DFT results

* gallium(III) arsenide, Fe incorporated on the Ga sublattice, on 1 of 27 sublattice sites: GGA-PBEsol (remark: doubtful: the moment doesn't fit the electron count, so bands are partly filled on this k-mesh) net spin moment of the cell 4.25 μB, largest spin moment on one atom 3.264 μB
* ZrHfS$_2$Se$_2$ (P3m1, no. 156), As incorporated on the S sublattice (next to 3 Hf), (0001)-oriented, in-plane biaxial strain of +2.4%, 1 of 8 sites doped: r2SCAN+D3(BJ)-ATM (remark: doubtful) net spin moment of the cell 0.312 μB, largest spin moment on one atom 0.081 μB
* ordered MoSe$_{1.5}$Te$_{0.5}$ (P3m1, no. 156), Sb incorporated on the Te sublattice, on 1 of 4 sublattice sites: HSE (remark: doubtful) net spin moment of the cell 0.499 μB, largest spin moment on one atom 0.059 μB
* Mg$_6$S$_4$SeTe (P3m1, no. 156), P incorporated on the S sublattice (site 2 of 4), on 1 of 16 sublattice sites: GGA-PBEsol (remark: doubtful: the moment doesn't fit the electron count, so bands are partly filled on this k-mesh) net spin moment of the cell 0.556 μB, largest spin moment on one atom 0.073 μB